Simulation summary

4H-silicon carbide, (10-10) slab, 8.0 Å film, hydrogen-capped by DFT (LDA) (remark: doubtful: it includes the strain energy of another functional's geometry) => surface energy relative to the bulk and H2 molecules -0.296 J/m²
zinc-blende Si0.5Ge0.5 (space group F-43m, #216), (110) slab, 7.9 Å film, hydrogen-capped by DFT-r2SCAN (remark: doubtful: it includes the strain energy of another functional's geometry) => surface energy relative to the bulk and H2 molecules 0.230 J/m²
α-tin, (110) slab, 9.4 Å film, hydrogen-capped by PET-MAD-S 1.6 (machine-learned potential) => surface energy relative to the bulk and H2 molecules 0.592 J/m²
diamond-cubic Ge (space group Fd-3m), (111) surface, 13.0 Å film, hydrogen-capped by DFT (LDA) => surface energy relative to the bulk and H2 molecules 0.278 J/m²
diamond cubic silicon, (110) slab, 9.6 Å film, hydrogen-capped by DFT (LDA) => surface energy relative to the bulk and H2 molecules 0.113 J/m²
carbon (C) (space group Fd-3m, #227), (111) slab, 14.4 Å film, hydrogen-capped by PET-MAD-S 1.6 (machine-learned potential) => surface energy relative to the bulk and H2 molecules -0.774 J/m²